MS-PBEl gives the (110) surface of CsCl-type NpAs in Pm-3m (12.1 Å film) a work function of 3.6 eV.
DFT-r2SCAN predicts that a (010)-oriented Cd3Hg2S2Te3 surface in Cm (film thickness 4.4 Å) has a surface energy of 0.2 J/m2.